DFT results

MS-B86bl run on Mg7In [C2/m], Zn substituting for In, 1 in 4 (remark: doubtful: it includes the strain energy of another functional's geometry) finished: substitution energy = 0.51 eV
hybrid DFT (HSE06) run on tetragonal Hf1 Si3 Ta4 [I4/mcm, No. 140], (101) surface, 9.0 Å film (remark: doubtful: it includes the strain energy of another functional's geometry) finished: surface energy = 2.04 J/m²
LAK run on Rh2NiInC [P4/mmm] finished: density of states within about 0.4 eV of the Fermi level = 0.539 states/eV per atom
DFT-PBEsol run on tetragonal Ga2 Ni9 Zn1 [P4/mmm, No. 123] finished: density of states within about 0.4 eV of the Fermi level = 1.098 states/eV per atom, spin polarisation near the Fermi level = -28.73 %, largest spin moment on one atom = 0.378 μB